First-principles data

At the GGA-PBEsol level, LaSbAs2O8 (I-4) (remark: doubtful: the cell and its end members may not have kept one structure) shows a LaAsO4–SbAsO4 mixing energy (I41/a endmembers as reference) of 8.188 meV per atom.